Relaxed structures from a DFT study of the aqueous cleavage of the Si-C bond of SiF3-CH2CH2SiH3 (a cluster model of SiC or SiCO) by acid hydrolysis with H3O⁺; 3 further explicit waters

They can include metastable forms and fragments. Learned potentials proposed many of the starting structures.

The reactants' complex (2 C, 3 F, 16 H, 4 O and 2 Si atoms, charge +1, singlet), relaxed in B3LYP-D4 in a continuum of water:
27
pbc="F F F"
F -2.513 1.695 -2.304
Si -2.202 0.95 -0.917
F -3.485 1.26 -0.019
F -2.273 -0.603 -1.312
C -0.6 1.503 -0.233
C 0.579 1.29 -1.214
Si 2.21 1.972 -0.58
O -2.072 -0.783 1.662
O 0.024 -2.462 -1.472
O 2.047 -1.171 2.121
O -0.041 -2.262 1.095
H -0.426 0.984 0.721
H -0.722 2.573 0.013
H 0.375 1.771 -2.186
H 0.718 0.216 -1.424
H 2.11 3.436 -0.341
H 2.574 1.33 0.714
H 3.303 1.713 -1.552
H 2.839 -1.729 2.044
H -1.961 -0.26 2.472
H -2.887 -1.293 1.799
H -0.695 -1.892 -1.794
H 0.831 -2.092 -1.865
H 0.021 -2.318 0.074
H 2.29 -0.329 1.697
H 0.804 -1.818 1.464
H -0.845 -1.679 1.337

The products' complex (2 C, 3 F, 16 H, 4 O and 2 Si atoms, charge +1, singlet), relaxed in B3LYP-D4 in a continuum of water:
27
pbc="F F F"
F -2.99 2.155 0.262
Si -2.421 1.028 1.218
F -1.448 1.717 2.263
F -3.65 0.493 2.069
C 1.951 0.523 1.354
C 1.754 0.538 -0.169
Si 1.114 2.157 -0.863
O -0.313 -2.13 1.074
O 0.109 -2.573 -1.591
O -1.366 -0.747 -2.228
O -1.729 -0.101 0.34
H 1.004 0.713 1.883
H 2.671 1.292 1.68
H 1.049 -0.254 -0.471
H 2.704 0.311 -0.684
H 0.847 2.037 -2.322
H -0.153 2.571 -0.204
H 2.096 3.258 -0.66
H 0.083 -2.514 -0.601
H -0.797 -2.826 1.549
H 0.45 -1.909 1.634
H 1.033 -2.412 -1.847
H 2.333 -0.452 1.699
H -0.645 -1.586 -1.993
H -0.909 -0.064 -2.752
H -1.589 -0.345 -1.343
H -1.187 -0.881 0.705

An intermediate (2 C, 3 F, 16 H, 4 O and 2 Si atoms, charge +1, singlet), relaxed in B3LYP-D4 in a continuum of water:
27
pbc="F F F"
F -0.745 2.226 -2.577
Si -1.145 1.849 -1.046
F -2.743 2.285 -1.265
F -0.928 2.982 0.105
C -1.409 0.073 -0.563
C -1.675 -0.08 0.956
Si -1.833 -1.868 1.5
O 1.868 -0.543 -2.11
O 0.848 1.673 -0.843
O 2.115 -1.406 0.286
O 1.844 0.797 1.563
H -0.543 -0.535 -0.863
H -2.275 -0.306 -1.131
H -0.862 0.373 1.547
H -2.594 0.458 1.247
H -2.936 -2.554 0.775
H -0.569 -2.6 1.198
H -2.089 -1.972 2.961
H 2.692 -0.518 -2.625
H 1.257 0.775 2.338
H 1.222 -1.017 -2.662
H 1.244 0.962 -1.403
H 1.166 1.484 0.074
H 1.39 -2.023 0.506
H 2.015 -1.129 -0.702
H 2.685 1.172 1.876
H 2 -0.557 0.859
